La2YO3 (No. 164), -2.4% biaxial strain in the (0001) plane by DFT (LDA) => density of states within about 0.2 eV of the Fermi energy 0.436 states/eV per atom, energy relative to the unstrained structure 10.96 meV per atom, average of the two in-plane principal stresses (tension taken as positive) -4.770 GPa
NbMoSi4 (C2/m), at 1.5 GPa by optB88-vdW => density of states within about 0.2 eV of the Fermi energy 0.277 states/eV per atom
Mn6N (No. 162), -0.8% biaxial strain in the (0001) plane by WC => density of states within about 0.2 eV of the Fermi energy 1.063 states/eV per atom
Hf2ZrRh (No. 123), +0.8% uniaxial strain along [110] by SG4 => density of states within about 0.2 eV of the Fermi energy 0.908 states/eV per atom, mean magnitude of the group velocity on the Fermi surface 3.540 10⁵ m/s, energy relative to the unstrained structure 0.525 meV per atom, uniaxial stress (tension positive) 1.101 GPa
WNbMo6 (No. 38) by AM05 => density of states within about 0.2 eV of the Fermi energy 0.568 states/eV per atom
AuSbAs (No. 156) by r²SCAN+D4 => density of states within about 0.2 eV of the Fermi energy 0.404 states/eV per atom
Zr3Ti3Zn2Si (No. 189) by DFT-PBEsol => density of states within about 0.2 eV of the Fermi energy 1.482 states/eV per atom, modulus of rigidity (Hill average) 41.84 GPa, Hill Young's modulus E_H 112.7 GPa, C11 182.5 GPa, C12 73.70 GPa, C13 111.8 GPa
CaCuSn (No. 129) by DFT-PBEsol => density of states within about 0.2 eV of the Fermi energy 0.491 states/eV per atom
LaNiRuSn2 (I-4m2) by r²SCAN+rVV10 => density of states within about 0.2 eV of the Fermi energy 0.692 states/eV per atom
Ti3Nb3Si4 (No. 38) by hybrid DFT (HSE06) => density of states within about 0.2 eV of the Fermi energy 0.267 states/eV per atom
TiZr2Mo (No. 225) by LDA+SOC => density of states within about 0.2 eV of the Fermi energy 2.043 states/eV per atom
MgRuGe2O6 (C2/m), on the lattice of MgRuPb2O6 by hybrid DFT (HSE06) => density of states within about 0.2 eV of the Fermi energy 0.142 states/eV per atom, spin polarization P close to the Fermi level -4.38 %, highest spin moment of any atom 1.054 μ_B
La2PtSe (No. 166) by rev-vdW-DF2 => density of states within about 0.2 eV of the Fermi energy 0.672 states/eV per atom, mean magnitude of the group velocity on the Fermi surface 2.875 10⁵ m/s, modulus of rigidity (Hill average) 27.99 GPa, Hill Young's modulus E_H 73.91 GPa, C11 104.3 GPa, C12 42.48 GPa
B2 CoGa, +1% biaxial strain in the (111) plane by DFT (r2SCAN) => density of states within about 0.2 eV of the Fermi energy 0.643 states/eV per atom, mean magnitude of the group velocity on the Fermi surface 2.579 10⁵ m/s, energy relative to the unstrained structure 2.933 meV per atom, average of the two in-plane principal stresses (tension taken as positive) 3.962 GPa
RuTiCN (Amm2) by hybrid DFT (HSE06) => density of states within about 0.2 eV of the Fermi energy 0.254 states/eV per atom
HfZr3Pd2 (No. 99) by DFT-PBEsol => density of states within about 0.2 eV of the Fermi energy 0.657 states/eV per atom, modulus of rigidity (Hill average) 52.76 GPa, Hill Young's modulus E_H 140.4 GPa, C11 215.5 GPa, C12 95.62 GPa, C13 116.5 GPa
In3Se (No. 166) by LAK => density of states within about 0.2 eV of the Fermi energy 0.344 states/eV per atom, mean magnitude of the group velocity on the Fermi surface 8.145 10⁵ m/s
NiAl7 (No. 225), on the lattice of TiAl7 by DFT-PBEsol (remark: doubtful: the k-mesh, or the interpolation on it, may be too coarse) => density of states within about 0.2 eV of the Fermi energy 0.489 states/eV per atom
SrCuAsF (No. 129) by DFT-PBEsol => density of states within about 0.2 eV of the Fermi energy 0.364 states/eV per atom, modulus of rigidity (Hill average) 31.79 GPa, Hill Young's modulus E_H 82.40 GPa, C11 126.0 GPa, C12 37.47 GPa, C13 53.26 GPa
AuAg4In (No. 156) by DFT-PBEsol (remark: doubtful) => density of states within about 0.2 eV of the Fermi energy 0.264 states/eV per atom
Ag2ZnPbTe4 (I-42m), at 2 GPa by TM => density of states within about 0.2 eV of the Fermi energy 0.302 states/eV per atom
VCrB2 (No. 38) by optB86b-vdW => density of states within about 0.2 eV of the Fermi energy 0.567 states/eV per atom, mean magnitude of the group velocity on the Fermi surface 3.409 10⁵ m/s
PtZn2 (P-3m1) by r²SCAN+rVV10+SOC => density of states within about 0.2 eV of the Fermi energy 0.394 states/eV per atom
ZrPd2Zn (P63/mmc) by DFT (r2SCAN) => density of states within about 0.2 eV of the Fermi energy 0.511 states/eV per atom